crystal & method & breaking Al-F bond distance at the TS [angstrom] & TS imaginary mode frequency with a frozen slab (absolute value) [1/cm] & net QTAIM charge on the adsorbate in the transition state [e] & ZPE difference between transition state and initial state [eV] \\
\hline
the reaction AlCl3F* → AlCl3* + F* on Al-terminated γ-TiAl(110) & rev-vdW-DF2 & 3.29 & 77 & -2.22 & -0.02 \\
dissociation of adsorbed AlHF$_{2}$ into adsorbed AlHF and F on Mo(110) & rev-vdW-DF2 & 2.57 & 140 & -0.76 & -0.04 \\
the reaction Al(N(CH3)2)2F* → Al(N(CH3)2)2* + F* on Al-terminated Al3Ti(110) & rev-vdW-DF2 & 3.15 & 114 & -1.65 & -0.03 \\
Al–F bond scission on Al-terminated RuAl(100) (*Al(CH$_{3}$CH(CH$_{2}$)CH$_{3}$)F$_{2}$ → *Al(CH$_{3}$CH(CH$_{2}$)CH$_{3}$)F + *F) & rev-vdW-DF2 & 3.33 & 103 & -0.69 & -0.02 \\